We ran LC-ωPBE-D3(BJ)/SMD//B3LYP-D4 with no outer waters and a literature proton hydration energy on the aqueous equilibrium [VOF(H2O)4]⁺ ⇌ [VOF(OH)(H2O)3] + H⁺ (remark: the same calculation in ωB97M-V/SMD missed its lab check; the method's mean absolute error on like measurements is 4.1 log units) and found that its pKa at 25 °C is 6.0.

We ran PBE0-D3(BJ)/SMD//B3LYP-D4 with no outer waters and a literature proton hydration energy on [Mn(HSO₄)(H₂O)₅]⁺(aq) = [Mn(SO₄)(H₂O)₅](aq) + H⁺(aq) (ligand, in any protonation state: sulfate) (remark: the same calculation in ωB97M-V/SMD missed its lab check; the method's mean absolute error on like measurements is 4.1 log units) and found that its pKa at 25 °C is -0.4.

When the formation of [AsO₂(HPO₄)(OH)]²⁻ from [As(HPO₄)(OH)₄]⁻ in water with release of H₂O and H⁺ (ligand, in any protonation state: phosphate) is calculated with ωB97M-V/SMD//B3LYP-D4 with no outer waters and a literature proton hydration energy (remark: this method missed its lab check; the method's mean absolute error on like measurements is 4.1 log units), the pKa at 25 °C is 2.2 and the standard Gibbs energy of reaction at 25 °C is 12.3 kJ/mol.

When the aqueous equilibrium [Pd(C5H7O2)(H2O)2]⁺ ⇌ [Pd(C5H7O2)(OH)(H2O)] + H⁺ (ligand, in any protonation state: acetylacetonate) is calculated with DLPNO-CCSD(T)/CBS//B3LYP-D4 plus ωB97M-V/SMD solvation with no outer waters and a literature proton hydration energy (remark: the same calculation in ωB97M-V/SMD missed its lab check; the method's mean absolute error on like measurements is 4.4 log units; a structure keeps a stray imaginary mode), the pKa at 25 °C is 4.9.

We ran ωB97M-V/SMD//B3LYP-D4 with no outer waters and a literature proton hydration energy on the dissociation equilibrium [Hg(C₃H₄N₂)(H₂O)₅]²⁺ ⇄ H⁺ + [Hg(C₃H₄N₂)(OH)(H₂O)]⁺ + 3 H₂O in aqueous medium (ligand, in any protonation state: pyrazole) (remark: this method missed its lab check; the method's mean absolute error on like measurements is 4.1 log units) and found that its pKa at 25 °C is -4.4 and its standard Gibbs energy of reaction at 25 °C is -25.0 kJ/mol.

We ran r²SCAN-D4/SMD//B3LYP-D4 with no outer waters and a literature proton hydration energy on the conversion of aqueous [Hg(C₂H₅NO₂)(OH)]⁺ and H₂O into [Hg(C₂H₄NO₂)(OH)(H₂O)] and H⁺ (ligand, in any protonation state: glycinate) (remark: the same calculation in ωB97M-V/SMD missed its lab check; the method's mean absolute error on like measurements is 4.0 log units) and found that its pKa at 25 °C is 1.7.

When [Ru(C₂H₄NO₂)(H₂O)₄]⁺(aq) = [Ru(C₂H₄NO₂)(OH)(H₂O)₃](aq) + H⁺(aq) (ligand, in any protonation state: glycinate) is calculated with r²SCAN-D4/SMD//B3LYP-D4 with no outer waters and a literature proton hydration energy (remark: the same calculation in ωB97M-V/SMD missed its lab check; the method's mean absolute error on like measurements is 4.0 log units), the pKa at 25 °C is 11.1.

When the aqueous equilibrium [CeF3(H2O)4] ⇌ [CeF3(OH)(H2O)3]⁻ + H⁺ is calculated with r²SCAN-D4/SMD//B3LYP-D4 with 12 explicit outer waters (remark: the same calculation in ωB97M-V/SMD missed its lab check; the method's mean absolute error on like measurements is 2.6 log units; Ce's f orbital was held fixed, which can move it by several kJ/mol), the pKa at 25 °C is 9.9.

When the deprotonation of [Co(C₃H₄N₂)₂(H₂O)₄]²⁺ in water to give [Co(C₃H₄N₂)₂(OH)(H₂O)₃]⁺ and H⁺ (ligand, in any protonation state: pyrazole) is calculated with ωB97M-V/SMD//B3LYP-D4 with 12 explicit outer waters (remark: this method missed its lab check; the method's mean absolute error on like measurements is 1.6 log units), the pKa at 25 °C is 10.5 and the standard Gibbs energy of reaction at 25 °C is 59.9 kJ/mol.

We ran PBE0-D3(BJ)/SMD//B3LYP-D4 with 12 explicit outer waters on the aqueous equilibrium [Fe(C2HO4)(H2O)4]⁺ ⇌ [Fe(C2O4)(H2O)4] + H⁺ (ligand, in any protonation state: oxalate) (remark: the same calculation in ωB97M-V/SMD missed its lab check; the method's mean absolute error on like measurements is 2.2 log units) and found that its pKa at 25 °C is -0.5.

When the proton dissociation step [Rh(NH₃)(H₂O)₅]^3+ <=> [Rh(NH₃)(OH)(H₂O)₄]^2+ + H^+ in water is calculated with ωB97M-V/SMD//B3LYP-D4 with 12 explicit outer waters plus a DLPNO-CCSD(T) correction found without them (remark: the same calculation in ωB97M-V/SMD missed its lab check; the method's mean absolute error on like measurements is 1.9 log units), the pKa at 25 °C is -0.7.

When the aqueous equilibrium [In(C3H4N2)2(H2O)4]³⁺ ⇌ [In(C3H4N2)2(OH)(H2O)3]²⁺ + H⁺ (ligand, in any protonation state: imidazole) is calculated with ωB97M-V/SMD//B3LYP-D4 with no outer waters and a literature proton hydration energy (remark: this method missed its lab check; the method's mean absolute error on like measurements is 4.1 log units), the pKa at 25 °C is -1.4 and the standard Gibbs energy of reaction at 25 °C is -7.8 kJ/mol.